bare (100) face of TiN, reaction [Cl]* + Ru(EtCp)2 → EtCp* + [Cl]Ru(EtCp) (Ru(EtCp)2 = bis(ethylcyclopentadienyl)ruthenium) at a full inhibitor layer of dichlorodimethylsilane (bound by SiMe2Cl2 → SiC2H6Cl* + Cl*; 1.7 per nm²), less one molecule per cell,, supercell area of 1.78 nm²; optB88-vdW//r²SCAN+rVV10 (remark: not checked against measurements); ETS − E(separated reactants): 0.71 eV; activation energy from the adsorbed state: 2.21 eV; overall reaction energy, separated reactants to separated products: 2.43 eV
pristine W(110), reaction MoO2Cl2 → MoO2Cl* + Cl* at a full inhibitor layer of pyridine (bound by pyridine → C5H4N* + ½ H2; 4.7 per nm²), supercell area of 1.48 nm²; rev-vdW-DF2//r²SCAN+rVV10 (remark: not checked against measurements; the inhibitors move aside, over an unknown barrier; the top may be a constrained point on the way into the layer); ETS − E(separated reactants): 0.33 eV
amorphous SiO2 with 4.1 OH/nm², reaction [C2H3O2]* + HfCp(OMe)3 → OMe* + [C2H3O2]Hf(C5H5)(OMe)2 (HfCp(OMe)3 = (cyclopentadienyl)trimethoxohafnium) at a full inhibitor layer of acetic acid (bound by AcOH + OH* → C2H3O2* + H2O; 3.4 per nm²), supercell area of 1.45 nm²; ωB97M-V//r²SCAN+rVV10 (remark: not checked against measurements; one patch of a glass that a learned potential made; the slab has a lower form); ETS − E(separated reactants): -0.23 eV; activation energy from the adsorbed state: 0.70 eV; ΔEr for forming the adsorbed products from the non-interacting reactants: -1.45 eV; overall reaction energy, separated reactants to separated products: -0.38 eV
amorphous Si3N4 surface with 4.3 NH2 nm⁻² and 4.3 NH nm⁻², reaction N-H* + Ti(NMe2)4 → N-Ti(NMe2)3* + HNMe2 (Ti(NMe2)4 = tetrakis(dimethylamido)titanium) at a full inhibitor layer of acetic acid (bound by AcOH + NH2* → C2H3O2* + NH3; 4.3 per nm²), supercell area of 1.16 nm²; HSE06-D3(BJ)//r²SCAN+rVV10 (remark: not checked against measurements; its edge-sharing tetrahedra may be unusually reactive; one patch of a glass that a learned potential made; the slab has a lower form); ETS − E(separated reactants): 0.82 eV; activation energy from the adsorbed state: 1.66 eV; ETS(inhibited) − ETS(uninhibited), each at its best site: 1.30 eV; ΔEr for forming the adsorbed products from the non-interacting reactants: 0.73 eV; overall reaction energy, separated reactants to separated products: 0.40 eV
OH-functionalized 4H-SiC(0001) with one group on each top-layer Si atom, reaction O-H* + MoOCl4 → O-MoCl4(OH)*, supercell area of 0.98 nm²; r²SCAN+rVV10 (remark: this method missed its lab check on barriers; a lower path may exist; on the hexagonally stacked one of this polytype's two terraces); ETS − E(separated reactants): 0.77 eV
pristine Mo(110), reaction [C5H13O2Si]* + Ru(tmm)(CO)3 → [C5H13O2Si]Ru(tmm)(CO)2* + CO (Ru(tmm)(CO)3 = tricarbonyl(trimethylenemethane)ruthenium) at a full inhibitor layer of trimethoxy(propyl)silane (bound by Si(nPr)(OMe)3 → SiC5H13O2* + CH2O* + ½ H2; 2.0 per nm²), supercell area of 1.54 nm²; optB88-vdW//r²SCAN+rVV10 (remark: not checked against measurements; from a constrained structure, not a true saddle); ETS − E(separated reactants): 1.33 eV; activation energy from the adsorbed state: 2.17 eV
amorphous Al2O3 with 7.2 OH/nm², reaction [C6H6N]* + MoOCl4 → Cl* + [C6H6N]MoOCl3 at a full inhibitor layer of aniline (bound by aniline + OH* → C6H6N* + H2O; 4.5 per nm²), less one molecule per cell,, supercell area of 1.11 nm²; r²SCAN+rVV10 (remark: not checked against measurements; from a constrained structure, not a true saddle; one patch of a glass that a learned potential made; the slab has a lower form); ETS − E(separated reactants): -0.50 eV; activation energy from the adsorbed state: 0.75 eV
clean silicon (001) 2×1 surface with SB steps of the rebonded type, reaction SiH3CH3(g) → SiH2CH3* + H* (dissociative adsorption) at two neighbouring rebonded atoms at a step's foot (bare Si and bare Si), surface supercell of 4.73 nm²; rev-vdW-DF2//r²SCAN+rVV10 (remark: r2SCAN+rVV10 missed its lab check on barriers; the steps were kept buckled, though a level form with spins is lower in some methods); saddle-point energy relative to the separated reactants: -0.33 eV
pristine Cu(111), reaction [C2H3O2]* + Hf(MeCp)2Me(OMe) → Me* + [C2H3O2]Hf(MeCp)2(OMe)* (Hf(MeCp)2Me(OMe) = methoxo(methyl)bis(methylcyclopentadienyl)hafnium) at a full inhibitor layer of acetic acid (bound by AcOH → C2H3O2* + ½ H2; 6.7 per nm²), supercell area of 1.48 nm²; rev-vdW-DF2//r²SCAN+rVV10 (remark: not checked against measurements; a higher saddle may lie on the way; an unconfirmed saddle); ETS − E(separated reactants): 2.25 eV; activation energy from the adsorbed state: 2.77 eV
bare Ru(0001), reaction RuCpEt(CO)2 → Ru(C5H5)Et(CO)* + CO* (RuCpEt(CO)2 = dicarbonyl(cyclopentadienyl)(ethyl)ruthenium) at a full inhibitor layer of aniline (bound by aniline → C6H6N* + ½ H2; 1.9 per nm²), less one molecule per cell,, 1.57 nm² cell; r²SCAN+rVV10 (remark: not checked against measurements); ETS − E(separated reactants): -3.02 eV; activation energy from the adsorbed state: 0.18 eV; ETS(inhibited) − ETS(uninhibited), each at its best site: 0.15 eV; ΔEr for forming the adsorbed products from the non-interacting reactants: -3.57 eV
P-doped amorphous SiO2 (PSG) with eight Si atoms for every P atom (simulation cell Si32P4O74), reaction P-O + NH3 → P-NH2 + H-O of one molecule with one P-O bond, one site chosen for a low-lying TS, d(P–O) = 1.59 Å, ∠P–O–P = 132°, 4 O on the attacked P, 2 P on the leaving O; r²SCAN+rVV10 (remark: barely checked against measurements; the glass is a bond-switching model; probably about 0.2 eV too low, to judge by coupled cluster on molecules; the highest of 2 saddles; a higher saddle may lie on the way); energy of the transition state with respect to the separated reactants (free molecule and glass): 1.00 eV; energy barrier relative to the most stable pre-reaction complex at the bond: 1.39 eV
AlN(0001) with 0.75 ML NH2 + 0.25 ML NH3 on the surface Al atoms, reaction N-H* + MoO2Cl2 → N-MoO2Cl* + HCl, supercell area of 1.00 nm²; ωB97M-V//r²SCAN+rVV10 (remark: r2SCAN+rVV10 missed its lab check on barriers; a higher saddle may lie on the way; a lower path may exist; other bonds change too; the polar slab has an unscreened field; the saddle may be that of another motion); ETS − E(separated reactants): -0.04 eV